Simulation summary

crystal & space group & case & method & remark & result \\
\hline
beta-SiC & - & substitutional Fe on the Si site, spin state with total moment 2 μB for defect charge +2 and 1 μB for defect charge +1 & HSE06 hybrid DFT & the spin is unsure; such energies were too low in their lab check & vertical emission energy if radiative (electron capture at charge +2) 1.91 eV; vertical photoionization energy (hole release from charge +2) 0.32 eV \\
zinc-blende GaP & F-43m & Sb on Ga's site, net spin 0 μB at charge +2 and 1 μB at charge +1 & DD-r2SCAN & such values missed their lab check & vertical emission energy if radiative (electron capture at charge +2) 1.05 eV; vertical photoionization energy (electron release from charge +1) 1.60 eV; vertical emission energy if radiative (hole capture at charge +1) 0.75 eV; vertical photoionization energy (hole release from charge +2) 1.31 eV \\
bixbyite In2O3 & Ia-3 & Zn on In's site next to interstitial H, on the In site with 6 O neighbours at a mean 2.19 Å, net spin 1 μB at charge +1 and 0 μB at charge 0, in a metastable form at charge 0 & DD-r2SCAN & such values missed their lab check & vertical emission energy if radiative (electron capture at charge +1) 1.18 eV; vertical photoionization energy (electron release from charge 0) 3.32 eV \\
HfSiO4 & I4_1/amd & substitutional B on the Si site, spin state with total moment 2 μB for defect charge +1 and 1 μB for defect charge 0 & r2SCAN meta-GGA & the same atoms are lower as another defect; one charge would lose its carrier to a band; such energies were too low in their lab check & vertical emission energy if radiative (electron capture at charge +1) 5.33 eV; vertical photoionization energy (hole release from charge +1) 0.67 eV \\
monoclinic HfO2 & P2_1/c & complex of substitutional Ti on the Hf site and interstitial Li, spin state with total moment 0 μB for defect charge +1 and 1 μB for defect charge 0 & DD-r2SCAN & the host also self-traps holes; such values missed their lab check & vertical emission energy if radiative (hole capture at charge 0) 2.63 eV; vertical photoionization energy (hole release from charge +1) 4.84 eV \\
monoclinic ZrO2 & P2_1/c & substitutional Tc on the Zr site, spin state with total moment 1 μB for defect charge +2 and 2 μB for defect charge +1 & HSE06 hybrid DFT & such energies were too low in their lab check & vertical emission energy if radiative (electron capture at charge +2) 3.06 eV; vertical photoionization energy (electron release from charge +1) 5.03 eV \\
InGaZnO4 & P2/m & Sn on Ga's site next to interstitial F, with its cations ordered, net spin 1 μB at charge +1 and 0 μB at charge 0 & HSE06 hybrid DFT & such energies were too low in their lab check & vertical emission energy if radiative (electron capture at charge +1) 0.53 eV; vertical photoionization energy (hole release from charge +1) 2.49 eV \\
beta-Ga2O3 & C2/m & complex of substitutional S on the O site and a vacant O site, 3-fold Ga-coordinated O site (mean distance 1.91 Å) and 3-fold Ga-coordinated O site (mean distance 1.87 Å), total magnetic moment 1 μB for q = +1 and 0 μB for q = 0, metastable configuration for q = +1 & HSE06 hybrid DFT & one charge is never the lowest (negative U); such energies were too low in their lab check & vertical emission energy if radiative (electron capture at charge +1) 0.98 eV; vertical photoionization energy (electron release from charge 0) 3.32 eV \\